First-principles data

Crystal; Space group; Case; Theory; Computed bandgap energy [eV]
orthorhombic PRbS3(1 1 0) surface; Immm, orthorhombic; 21.4 Å film; HSE06 hybrid DFT; 3.01
orthorhombic F4Zr; Ccce, orthorhombic; free-standing 2D crystal, 1 layer; EV93; 5.80
monoclinic GaTe5Y6; C2/m, monoclinic; -; HSE06 hybrid DFT; 0.00
monoclinic Nb5V(1 0 0) surface; C2/m, monoclinic; 19.4 Å film; r2SCAN meta-GGA; 0.00